First-principles data

crystal & space group & theory & result \\
\hline
VP & Pnma & r2SCAN & nearest neighbours (V–P) 2.36 Å \\
YMgSi$_{2}$ & #141 & r2SCAN & nearest neighbours (Si–Si) 2.28 Å; nearest neighbours (Mg–Si) 2.72 Å; nearest neighbours (Y–Si) 3.04 Å \\
uranic oxide & #141 & r2SCAN & nearest neighbours (U–O) 1.79 Å \\
C28H14I2N4S12 & P-1 & r²SCAN+rVV10 & nearest neighbours (C–H) 1.08 Å; nearest neighbours (C–N) 1.16 Å; nearest neighbours (C–C) 1.35 Å; nearest neighbours (C–S) 1.73 Å; nearest neighbours (C–I) 2.08 Å \\